Simulation summary

Q: What does PBEsol ΔSCF on r2SCAN+rVV10 geometries give for a Cl atom (in ClHO2V; bonded to V) of the adsorbed product of the step O-VOCl2* + H2O → O-VOCl(OH)* + HCl (earlier: VOCl3 binds at O-H and loses Cl as HCl) on silanol-terminated SiO$_2$ (α-cristobalite, (101) face) with 4.9 single ≡Si–OH sites per nm² (θ = 0.61 nm⁻²) (remark: not checked against measurements; the product may have lower forms)?
A: The Cl 2p3/2 binding energy shift relative to Cl bonded to V in gas-phase VOCl$_3$ is -1.16 eV.

Task: estimate the PBEsol ΔSCF on r2SCAN+rVV10 geometries result for a Cl atom (bonded to Si of the surface; one of 2 alike) of reacted SiCl4 (split into Cl2Si (on N) and 2 × Cl (on Si)) on bare β-Si3N4(10-10) (coverage 0.76 per nm²) (remark: not checked against measurements; other products may be lower).
Answer: Cl 2p3/2 binding energy shift relative to Cl bonded to Si in gas-phase SiCl$_4$ -1.44 eV